r²SCAN+rVV10 gives the (110) surface of Pb2Sn4S3Se3 (space group P2/m) (3.6 Å film) an ionization potential of 4.73 eV.

GGA-PBEsol gives the IrCo₂ (112̄0) surface (space group P6̄m2) (6.5 Å film) (remark: not the ground state) a work function of 4.71 eV.

GGA-PBEsol gives a neutral V_Ir center (site 2 of 3) in Y₂Ir₄GeSi₃ (space group P4̄m2) (30-atom cell) a density of states within about 0.4 eV of the Fermi level of 0.493 states/eV per atom.

GW (G0W0@r²SCAN) gives a N_O center (next to 1 Ge, 1 Hf and 1 Si) in HfGeSi₂O₈ (space group Cmm2) (1 in 16) a theoretical widest gap near the Fermi level of 2.574 eV and a theoretical gap between filled and empty levels of 2.574 eV.

r²SCAN gives a neutral V_Cd center in MgCd₃Zn₂O₆ (space group R3) (24-atom cell) a theoretical widest gap near the Fermi level of 0.727 eV and a theoretical gap between filled and empty levels of 0.000 eV.

LDA gives an Al_Zn center (site 2 of 5) in TiAg₃Zn₁₂ (space group P4/mmm) (8.33% Al) a density of states within about 0.4 eV of the Fermi level of 0.384 states/eV per atom.

SG4 predicts that CoIrGe₂ (space group P2₁) (remark: doubtful: it includes the strain energy of another functional's geometry) has an energy of mixing from CoGe and IrGe in the P213 structure of 20.36 meV/atom.

GGA-PBEsol predicts that a Zn_Sn center (site 2 of 3) in La₄GaSn₃ (space group Pmm2) (1 in 12) has a substitution energy of 1.66 eV.

HSE06 gives the RbSbS₂ (001) surface (space group P1̄) (11.5 Å film) an ionization potential of 5.13 eV.

rVV10 gives a two-dimensional crystal of MnS₂O₆F₂ (space group P3̄) (1 layer) a cleavage energy of 0.20 J/m2.

GGA-PBEsol gives ScZrPd₆ (space group P4/mmm) (remark: doubtful) a density of states within about 0.4 eV of the Fermi level of 0.370 states/eV per atom.

HSE06 predicts that the YRh₄Ge₂ (001) surface (space group P4₂/mnm) (5.8 Å film) has a theoretical band gap of 0.00 eV.

HISS gives Ga substituting for Au in Mg2Pd9Au (space group P4/mmm) (1 in 4) a density of states within about 0.4 eV of the Fermi level of 0.525 states/eV per atom.

r²SCAN predicts that Ir₃Rh₃Pt (space group R3̄) has a density of states within about 0.4 eV of the Fermi level of 1.137 states/eV per atom.

GFN1-xTB (tight binding) predicts that a Ga_Si center (site 6 of 6) in Si₃C₄ (space group Imm2) (8.33% Ga) has a density of states within about 0.4 eV of the Fermi level of 0.057 states/eV per atom.

optB86b-vdW gives the VW₂GeSi₅ (010) surface (space group Fmm2) (20.4 Å film) a work function of 4.51 eV.

SevenNet-0 (machine-learned potential) predicts that Pb₄GeSe₅ (space group I4) (remark: without LO-TO splitting) has a highest zone-center phonon of 169 cm-1.

GGA-PBEsol gives the SrPdIn (001) surface (space group Pnma) (16.9 Å film) a surface energy of 0.93 J/m2.

HSEsol gives Au₃InGaSb (space group P2₁/m) a theoretical band gap of 0.00 eV.

r²SCAN+SOC gives a neutral V_Ir center in Nb₃Ru₇Ir₂ (space group P4̄m2) (48-atom cell, from the pure elements) a formation energy of 3.32 eV.

SOGGA gives CuS₂ (space group R3̄m) a density of states within about 0.2 eV of the Fermi level of 0.418 states/eV per atom and a mean Fermi velocity of 6.236 10⁵ m/s.

HSE06 predicts that the (10-10) surface of PdNi5 (space group P-3m1) (8.8 Å film) has a theoretical band gap of 0.00 eV.

MACE-MPA-0 (machine-learned potential) predicts that Cu2HgIn2S5 (space group Cm) has a shear modulus (Hill average) of 20.35 GPa, a Young's modulus (Hill average) of 54.61 GPa, a Poisson's ratio (Hill average) of 0.342, a longitudinal speed of sound in a polycrystal of 4.040 km/s, a transverse speed of sound in a polycrystal of 1.980 km/s and an elastic Debye temperature of 232.9 K.

r²SCAN gives Mn substituting for Nb in Hf2Ta3Nb2C7 (space group R-3m) (25% Mn) a density of states within about 0.4 eV of the Fermi level of 0.274 states/eV per atom, a spin polarisation near the Fermi level of -1.93 %, a net spin moment of the cell of 2.518 μB and a largest spin moment on one atom of 2.626 μB.

EAM (force field) predicts that Ni2Cu (space group C2/c) has a volume of 11.3 Å³/atom.

PET-MAD-S 1.6 (machine-learned potential) gives BaPdP (space group P6̄m2) a lowest optical phonon at the zone centre (negative if imaginary) of 98.61 cm⁻¹.

r²SCAN+rVV10 predicts that the (10-10) surface of Sc2Fe3Cu (space group P63/mmc) (8.3 Å film) has a work function of 3.46 eV.

AM05 gives a Hf_Nb center (next to 3 C and 3 N) in Nb₂MoCN₂ (space group P3m1) (1 in 8) a density of states within about 0.4 eV of the Fermi level of 0.271 states/eV per atom.

r²SCAN predicts that the TiPd₂Sn (100) surface (space group I4/mmm) (6.4 Å film) has a surface energy of 1.54 J/m2.

HSE06 gives a neutral Pt_Bi center in PtBiSb (space group P2₁3) (24-atom cell) a density of states within about 0.4 eV of the Fermi level of 0.252 states/eV per atom.

HSE06 gives Au substituting for Ir in Hf5Ir3 (space group P63/mcm) (16.7% Au) a density of states within about 0.4 eV of the Fermi level of 0.642 states/eV per atom.

HISS predicts that CaInClBr₂ (space group Cmcm) has a theoretical smallest direct gap of 4.563 eV and a hole mass (harmonic mean over directions) of 1.377 m_e.